Calculated properties

At the DFT-PBEsol level, a substitutional chlorine impurity at the fluorine site (Cl_{F}) (2-fold site) in tetragonal Rb₂TiF₅ in P4/mmm (1 out of 20) shows a near-Fermi-level density of states (DOS, window half-width ≈ 0.4 eV) of 0.305 states/eV per atom, a spin polarization near the Fermi level of 98.39 %, a net spin magnetisation per cell of 4 Bohr magnetons and a largest local magnetic moment (spin contribution) of 0.747 Bohr magnetons.
At the hybrid DFT (HSE06) level, the (0001) surface of Pt2NiCu9 in P-3m1 (18.8 Å film) shows a calculated bandgap of 0.0 eV.
According to optPBE-vdW, trigonal ScZnIn in P31m has a near-Fermi-level density of states (DOS, window half-width ≈ 0.4 eV) of 0.652 states/eV per atom.
According to DFT (r2SCAN), a hexagonal MnFe₃(0001) slab in P6₃/mmc (3.9 Å thin film) has a near-Fermi-level density of states (DOS, window half-width ≈ 0.2 eV) of 0.943 states/eV per atom, a spin polarization near the Fermi level of -66.53 % and a largest local magnetic moment (spin contribution) of 4.072 Bohr magnetons.
According to HSE03, orthorhombic Sr₂Pt₄Zn₃Ga in C222 has a near-Fermi-level density of states (DOS, window half-width ≈ 0.4 eV) of 0.294 states/eV per atom.
According to hybrid DFT (HSE06), a substitutional phosphorus impurity at the selenium site (P_{Se}) (next to 3 Cu and 1 Hf) in triclinic Cu₂HfSe₂Te in P-1 (1 out of 8) has a calculated widest DOS gap near the Fermi level EF of 0.620 eV and a calculated E_gap (HOMO-LUMO) of 0.000 eV.
According to DSH, Se substituting for Si in ZnSiO3 in Ibam (1 in 8) has a calculated widest DOS gap near the Fermi level EF of 7.177 eV and a calculated E_gap (HOMO-LUMO) of 7.177 eV.
According to MVS, a substitutional ruthenium impurity at the cobalt site (Ru_{Co}) (site 1 of 5) in tetragonal Fe₃Co₅ in P4mm (1 out of 20) has a near-Fermi-level density of states (DOS, window half-width ≈ 0.4 eV) of 0.754 states/eV per atom, a spin polarization near the Fermi level of -64.80 %, a net spin magnetisation per cell of 71.96 Bohr magnetons and a largest local magnetic moment (spin contribution) of 2.994 Bohr magnetons.
According to DFT (r2SCAN), an orthorhombic Mg₂Au₃Ag₃(010) slab in Immm (9.6 Å thin film) has an electron work function of 4.3 eV.
According to MEAM (force field), tetragonal Ni₅Cu₄ in I4/mmm (remark: without LO-TO splitting) has an ω_max(Γ) of 268 cm^-1.
At the r²SCAN+rVV10 level, Ca3Fe3Si2SbO14 in P321 (remark: not the ground state) shows a largest local magnetic moment (spin contribution) of 3.909 Bohr magnetons.
At the PBEsol+DMFT level, orthorhombic CrAsSe in Pca2₁ shows a largest persistent d-electron local moment in the paramagnet of 3.244 Bohr magnetons and a max. instantaneous d moment of 3.465 Bohr magnetons.
According to TASK, a sheet of C2N2H5Cl in Cmc21 (1 layer) has a conduction-band effective mass of 3.26 m₀.
According to MS-B86bl, an orthorhombic PtTe₅(100) slab in Cmmm (8.2 Å thin film) (remark: doubtful) has a near-Fermi-level density of states (DOS, window half-width ≈ 0.2 eV) of 0.604 states/eV per atom.
At the DFT-PBEsol level, a substitutional iron impurity at the nickel site (Fe_{Ni}) (next to 2 Cr, 8 Ni and 2 Sb) in tetragonal CrNi₆Sb in P4/mmm (1 out of 24) (remark: doubtful) shows a ΔE_sub of 0.0 eV.
According to r²SCAN+rVV10, monoclinic Ni₂PtF₈ in C2/m (remark: not the ground state) has a largest local magnetic moment (spin contribution) of 1.740 Bohr magnetons.
According to MACE-MPA-0 (machine-learned potential), Y2CoIr2Rh in C2/m has a formation energy from the elements of -0.7 eV/atom.
At the DFT-PBEsol level, a slab model of the (110) surface of ZrTiPd₂ (~13 Å thick, indexed on the ordered crystal's axes) shows a calculated bandgap of 0.0 eV.
According to DFT (r2SCAN), an orthorhombic AgCuAu₂Sn₂(100) slab in Immm (4.0 Å thin film) (remark: doubtful) has a near-Fermi-level density of states (DOS, window half-width ≈ 0.2 eV) of 0.322 states/eV per atom.
According to hybrid DFT (HSE06), a substitutional manganese impurity at the magnesium site (Mn_{Mg}) in tetragonal MgV₂O₄ in I4₁/amd (1 out of 4) (remark: not the ground state) has a near-Fermi-level density of states (DOS, window half-width ≈ 0.4 eV) of 0.000 states/eV per atom, a net spin magnetisation per cell of 21 Bohr magnetons and a largest local magnetic moment (spin contribution) of 4.273 Bohr magnetons.
According to DFT-PBEsol, monoclinic La₂Mo₂C₃ in C2/m has a calculated bandgap of 0.0 eV.
At the BEEF-vdW level, a substitutional nickel impurity at the copper site (Ni_{Cu}) in tetragonal V₃Cu₂ in I4/mmm (1 out of 10) shows a ΔE_sub of -0.5 eV.
At the hybrid DFT (HSE06) level, a trigonal Li₃AcBi₂(11-20) slab in P-3m1 (9.5 Å thin film) shows an electron affinity χ of 2.8 eV.
At the r²SCAN+rVV10 level, a neutral vacancy on the gallium sublattice (V_{Ga}) in rhombohedral Fe₄NiGa₂ in R-3m (supercell of 28 atoms) shows a near-Fermi-level density of states (DOS, window half-width ≈ 0.4 eV) of 0.661 states/eV per atom, a spin polarization near the Fermi level of -42.01 %, a net spin magnetisation per cell of 41.46 Bohr magnetons and a largest local magnetic moment (spin contribution) of 2.861 Bohr magnetons.